detailed balance with unit sticking on rev-vdW-DF2 predicts that Al(iPr-amd)Cl2 adsorbed on Al/Cu-terminated η2-CuAl(001) (axes b < c < a) (iPr-amd: N,N'-diisopropylacetamidinate) (remark: this method missed its lab check on binding energies) has a log10(kd/s⁻¹) for desorption at 200 °C of 2.0, a log10(kd/s⁻¹) for desorption at 300 °C of 5.0 and a log10(kd/s⁻¹) for desorption at 400 °C of 7.1.
detailed balance with unit sticking on r2SCAN+rVV10//rev-vdW-DF2 gives CH3Cl at Al-terminated ZrAl3(110) (D0₂₃ phase) (remark: the same calculation in rev-vdW-DF2 missed its lab check on binding energies) a log10(kd/s⁻¹) for desorption at 200 °C of 10.9, a log10(kd/s⁻¹) for desorption at 300 °C of 11.4 and a log10(kd/s⁻¹) for desorption at 400 °C of 11.8.
detailed balance with unit sticking on optB88-vdW//rev-vdW-DF2 predicts that AlCpI2 adsorbed on Al-terminated Ni2Al3(10-11) (remark: the same calculation in rev-vdW-DF2 missed its lab check on binding energies; an adsorbate's ring lies on the surface, and has nearly left its metal; some starts fell apart, so it may be short-lived) has a log10(kd/s⁻¹) for desorption at 200 °C of -11.8, a log10(kd/s⁻¹) for desorption at 300 °C of -6.4 and a log10(kd/s⁻¹) for desorption at 400 °C of -2.7.
detailed balance with unit sticking on optB88-vdW//rev-vdW-DF2 predicts that SiF3CH3 adsorbed on the Pt(111) surface (remark: the same calculation in rev-vdW-DF2 missed its lab check on binding energies) has a log10(kd/s⁻¹) for desorption at 200 °C of 11.6, a log10(kd/s⁻¹) for desorption at 300 °C of 12.2 and a log10(kd/s⁻¹) for desorption at 400 °C of 12.5.